With r²SCAN+rVV10, we obtain for BaSi(PO₄)₂ [C2/m] an enthalpy of formation of -2.88 eV/atom.

Calculations on YTaN [P4/nmm] with r2SCAN yield an enthalpy of formation of -1.28 eV/atom.

Experiment gives CdSiAs2 (I-42d) a formation enthalpy of -74.5 kJ/mol. Calculations on chalcopyrite CdSiAs₂ with r2SCAN yield an enthalpy of formation of -0.20 eV/atom.

Calculations on NiCoTe₃ [R3̄] with r²SCAN+rVV10 yield an enthalpy of formation of -0.18 eV/atom.

With r2SCAN, we obtain for Mo₄RhB₄ [C2/m] an enthalpy of formation of -0.47 eV/atom.

With r²SCAN+U, we obtain for Ti₂ReO₆ [P2₁/c] an enthalpy of formation of -2.72 eV/atom.

With r²SCAN+U, we obtain for La₃Mn₂Os₃O₁₄ [C2] an enthalpy of formation of -2.35 eV/atom.

Calculations on YZn₄Ge₂ [Pnma] with r2SCAN yield an enthalpy of formation of -0.31 eV/atom.

With r²SCAN+rVV10, we obtain for Rh2Al2Bi [Pmma] an enthalpy of formation of -0.87 eV/atom.

With r2SCAN, we obtain for LaMo₃N₅ [Pma2] an enthalpy of formation of -0.96 eV/atom.

With HSEsol, we obtain for Cs₄Sb₂IBrCl₁₀ [P4mm] an enthalpy of formation of -1.43 eV/atom.

With r2SCAN, we obtain for Ti3MnFe2C [Fd-3m] an enthalpy of formation of -0.36 eV/atom.

Calculations on Co2TiIn [Fm-3m] with r2SCAN yield an enthalpy of formation of -0.27 eV/atom.

With r2SCAN, we obtain for Ta₃Te [C2/m] (no spin) an enthalpy of formation of -0.14 eV/atom.

With r2SCAN, we obtain for Sr₂YSnN₃ [P2₁/m] an enthalpy of formation of -1.00 eV/atom.

With r2SCAN, we obtain for CoRhO₃ [R3c] an enthalpy of formation of -1.09 eV/atom.

With r2SCAN, we obtain for NiPdSi [P4/nmm] an enthalpy of formation of -0.48 eV/atom.

Calculations on Sn₃Se₇ [P3̄m1] with r²SCAN+rVV10 yield an enthalpy of formation of -0.27 eV/atom.

Calculations on Ti2Fe2Co2SnGe [P4mm] with r2SCAN yield an enthalpy of formation of -0.29 eV/atom.

Calculations on Mg₅B₂ [Pmmm] with r2SCAN yield an enthalpy of formation of 0.00 eV/atom.

Experimentally, SrBr2 (P4/n) has a formation enthalpy of -715.9 kJ/mol (298 K). With r2SCAN, we obtain for SrBr₂ [P4₂/mnm] an enthalpy of formation of -2.39 eV/atom.

Calculations on NbCu4 [P63/mmc] with r2SCAN yield an enthalpy of formation of 0.20 eV/atom.

With r²SCAN+rVV10, we obtain for TbSn₃Bi₅ [R3m] an enthalpy of formation of -0.14 eV/atom.

Calculations on PdGa₄O₈ [C2/m] with r2SCAN yield an enthalpy of formation of -1.70 eV/atom.